Simulation summary

Formula & Symmetry & Method & Formation energy [eV/atom] \\
\hline
Co$_2$TlF$_6$ & P1 & PBE+U & -2.20 \\